r2SCAN with semicore states gives a Zn atom (bonded to 5 O at 1.98 to 2.43 Å) in melt-quenched amorphous InGaZnO4 (quench rate 270 K/ps) (defect-free, quenched sample 8) (remark: such values missed their lab check; a learned potential made the glass) a C_Q (e²qQ/h) of ⁶⁷Zn of 23.4 MHz.